{"formula": "monoclinic Ti₂O₃", "sg": "C2/c, No. 15", "case": "bands: r2scan, kelvin: 600", "xc": "r2SCAN+DMFT on the frontier bands at 600 K", "instantaneous local moment along one axis by DMFT on the frontier bands [μB]": 1}
{"formula": "rhombohedral KTiTe₂", "sg": "R3̄m, No. 166", "case": "j: 0.0, bands: r2scan, kelvin: 600", "xc": "r2SCAN+DMFT on the frontier bands at 600 K with J = 0 eV", "instantaneous local moment along one axis by DMFT on the frontier bands [μB]": 1}
{"formula": "tetragonal Y₂Mo₂O₇", "sg": "I4₁/a, No. 88", "case": "u: 3.1, j: 0.32, bands: r2scan, kelvin: 600", "xc": "r2SCAN+DMFT on the frontier bands at 600 K with U = 3.1 eV and J = 0.32 eV", "instantaneous local moment along one axis by DMFT on the frontier bands [μB]": 1.98}
{"formula": "orthorhombic Ca₂VO₄", "sg": "Pbca, No. 61", "case": "bands: r2scan, kelvin: 600", "xc": "r2SCAN+DMFT on the frontier bands at 600 K", "instantaneous local moment along one axis by DMFT on the frontier bands [μB]": 0.99}
{"formula": "Ruddlesden-Popper Sr3Mo2O7", "sg": "I4/mmm", "xc": "r2SCAN+DMFT on the frontier bands at 600 K", "instantaneous local moment along one axis by DMFT on the frontier bands [μB]": 1.56}
{"formula": "ZnV2O4", "sg": "I41/a", "case": "bands: r2scan, kelvin: 600", "xc": "r2SCAN+DMFT on the frontier bands at 600 K", "instantaneous local moment along one axis by DMFT on the frontier bands [μB]": 1.99}